Calculated properties

diamond (C), silicon-carbon pair (Si_C–Cᵢ), charge +1, spin 1/2, about Cs symmetry, nucleus: C with 3 C at 1.52 to 1.53 Å and 1 Si at 1.76 Å, 4.04 Å from the atom with the most spin
functional: HSE06 hybrid DFT
¹³C Fermi contact term a: 19.7 MHz
¹³C anisotropic hyperfine parameter b (A∥ = a + 2b): 2.88 MHz
spin density integrated over the atom's Voronoi cell: 0.022 electrons
s-orbital spin population in the atom's PAW sphere: 0.003 electrons
p-projected spin magnetization within the atom's PAW sphere: 0.014 electrons

TiSi₂ thermal ALD using Ti(C₆H₆)₂ as the first precursor and SiH₄ as the second, on the Si/Ti-terminated C54-TiSi₂(131) substrate (a < b < c), doses: 10 Pa for 2 s then 100 Pa for 10 s, with 5 s purges
functional: a mean-field microkinetic model on r2SCAN+rVV10//rev-vdW-DF2 (worse than guessing on published processes)
remark: this model missed its lab check; the model has no sink for the precursor's carbon, so any that stays limits growth; saturation is unsure, as dense layers rebuild the surface; no growth of TiSi2, with solid SiC favoured; that may be false, as this functional puts deposition too far uphill
net Si GPC at 100 °C: 0.00 atoms/nm²
net Ti GPC at 100 °C: 0.00 atoms/nm²
net Si GPC at 200 °C: 0.00 atoms/nm²
net Ti GPC at 200 °C: 0.00 atoms/nm²
net Si GPC at 300 °C: 0.00 atoms/nm²
net Ti GPC at 300 °C: 0.00 atoms/nm²

vacancy on the Si site near the interface of the HfO₂/SiO₂ layers on Si(001), 3.0 Å into the Si from interface 1, the upper (001) face of Si against SiO2, at a site bonded to 4 Si
functional: r2SCAN meta-GGA
remark: one site in one model; shallow levels aren't counted; a nearby site is lower; a lower state of another sort isn't counted
thermodynamically stable charge state with the Fermi level at the Si valence band maximum: 1 e
charge state of lowest formation energy at the Si conduction band minimum: -2 e

GaMe3 adsorbed on Si(111), with one F on each top Si atom, coverage 0.87 per nm², intact
functional: ωB97M-V//r2SCAN+rVV10
remark: not checked against measurements; an idealized termination
ΔE_ads (negative means binding): -0.35 eV